Calculated properties

With rev-vdW-DF2, we obtain for the reaction Ru(C2H5)(Cp)* → Ru(C2H5)* + (Cp)* on Ru(10-11) (remark: the barrier may be too low, as DFT didn't follow the whole path) a length of the breaking Ru-C bond in the transition state of 2.70 Å, an absolute value of the transition-state imaginary frequency, frozen slab of 41 cm-1 and a Bader charge on the adsorbate in the transition state (net) of -0.43 e.